Compound; System; Theory; Remark; Result
a-InGaZnO4 model prepared by cooling at 3 K/ps; O atom (of those within 4 Å) whose 1s level changes most at interstitial H (charge -1); HSE06 on r2SCAN geometries; "such values missed their lab check; a learned potential made the glass; most sites include a lasting rearrangement of the glass; most sites probably have a lower form"; site-averaged magnitude of C_Q for ¹⁷O coordinated to 1 In and 2 Ga (5 sites) 5.31 MHz
In-Ga-Zn oxide (amorphous, 1:1:4 metal atomic ratio); O atom (of those within 4 Å) whose 1s level changes most at an O vacancy holding two H (charge 0); LAK on r2SCAN geometries; "such values missed their lab check; a learned potential made the glass; some sites include a lasting rearrangement of the glass"; "mean magnitude of the ¹⁷O quadrupolar coupling constant C_Q over 6 sites 2.38 MHz; ¹⁷O NMR quadrupolar coupling magnitude abs(C_Q), lowest of 6 sites 1.93 MHz; maximum magnitude of the ¹⁷O quadrupolar coupling constant C_Q over 6 sites 3.01 MHz; SD (1σ) of abs(C_Q) for ¹⁷O over 6 sites 0.43 MHz"